Calculated properties

| Crystal | Space group | Case | Functional | Remark | Effective mass of electrons [m_e] |
|---|---|---|---|---|---|
| BaSrZr2O6 | Fm-3m | - | PBE | - | 0.51 |
| monoclinic Li2CO3 | - | under biaxial strain of -0.75% in the (100) plane | GLLB-SC | - | 2.81 |
| CdAgPO4 | Cmcm, no. 63 | - | PBE | - | 0.33 |
| GaBP2 | R3m, no. 160 | under biaxial strain of +0.8% in the (0001) plane | r2SCAN+D3(BJ) | - | 0.32 |
| Cs2PtC2 | P-3m1, no. 164 | under uniaxial strain of +4.5% in the [0001] direction | PBEsol | - | 0.42 |
| SnI2 | Pnma, no. 62 | - | LDA | doubtful | 0.50 |
| AuInS3 | C2/c, no. 15 | - | PBE+D3(BJ) | - | 0.51 |
| Ca2WMoO8 | C2, no. 5 | under uniaxial strain of -2.4% in the [010] direction | PBE | doubtful | 4.98 |
| chalcopyrite ZnSnP2 | - | under biaxial strain of +2.4% in the (100) plane, other dimensions fixed | PBEsol | - | 0.05 |
| Pb2TiSnO6 | Pmm2, no. 25 | under biaxial strain of -1.5% in the (100) plane | revPBE | - | 0.60 |
| GeSi2N4 | P21/m | +4.5% shear strain between [010] and [100] | GFN1-xTB (tight binding) | - | 0.97 |
| ScSn2TaO6 | Amm2, no. 38 | - | PBE | - | 0.39 |
| 2H-CuInO2 | - | under uniaxial strain of +1% in the [0001] direction | AM05 | - | 0.48 |
| InAl3O6 | Cm, no. 8 | under biaxial strain of -2.25% in the (100) plane, other dimensions fixed | PBEsol | - | 0.35 |
| BaCaTiO4 | I4mm, no. 107 | - | LDA+U | doubtful | 0.63 |
| BiSbO4 | I4_1/a, no. 88 | under an applied pressure of 2.5 GPa | PBE | - | 0.75 |
| K3NbO8 | I-42m, no. 121 | under biaxial strain of -2% in the (110) plane | PBEsol | - | 2.13 |
| RuO4 | C2/c, no. 15 | under uniaxial strain of +1.6% in the [001] direction | rev-vdW-DF2 | - | 2.54 |
| InAlO3 | Cm, no. 8 | at the lattice parameters of GaAlO3 | PBEsol | - | 0.30 |
| SnC | R3m, no. 160 | - | PBEsol | - | 0.08 |
| BaCaZr2O6 | P4/mmm | - | PBE | - | 0.50 |
| MgTe | P63mc | at 4.5 GPa | r2SCAN | - | 0.37 |
| BaSrTiSnO6 | Pmmm, no. 47 | under biaxial strain of +1.2% in the (100) plane | LDA | - | 0.40 |
| Mg2GeSiO6 | Cc, no. 9 | +3.6% axial strain along [010] at fixed cross-section | PBE | - | 0.44 |
| YIn2Al2N5 | Cm, no. 8 | - | RPBE | - | 0.23 |
| Ni4SiGeO8 | F-43m, no. 216 | under biaxial strain of -3% in the (001) plane | PBE | doubtful | 0.91 |
| SrAl2TiO6 | P4/mmm, no. 123 | at the lattice parameters of SrAl2ZrO6 | r2SCAN | - | 1.00 |
| cubic double perovskite Ba2BiTaO6 | - | under uniaxial strain of +3% in the [111] direction | PBEsol | - | 0.62 |
| InGa7Se7S | P3m1, no. 156 | under uniaxial strain of +2% in the [11-20] direction | PBE+D3(BJ) | - | 0.10 |
| PbFCl-type ZrOS | - | - | PBE | - | 0.43 |
| GaAlPSb | Pmm2, no. 25 | - | PBE | doubtful: the gap is so narrow that the bands may be inverted | 0.15 |
| GaAlP2 | P3m1, no. 156 | under uniaxial strain of +1.6% in the [0001] direction | revPBE | doubtful | 0.30 |